Compound & Symmetry & System & Method & Total magnetic moment per cell [μB] & Largest atomic spin magnetic moment [μB] \\
\hline
cadmium zinc oxide (CdZn$_2$O$_3$) & #186 & arsenic substituting for oxygen (next to 3 Cd and 1 Zn), 1 out of 18 & GGA-PBEsol & 1 & 0.255 \\
indium gallium aluminum phosphide (In$_2$Ga$_2$AlP$_5$) & #8 & neutral gallium vacancy (site 1 of 2), 30-atom supercell & GGA-PBEsol & 1.012 & 0.115 \\